formula; case; functional; remark; Gibbs free energy change from the separated reactants to the product complex at 25 °C [kJ/mol]
cleavage of the Si–Ge bond by aqueous OH⁻ in the Si(OH)2F-GeH3 cluster model of SiGe; 3 further explicit waters, etchant at 1 mol/L, associative path; r2SCAN-D4/SMD//B3LYP-D4; this method missed its lab check; -116.0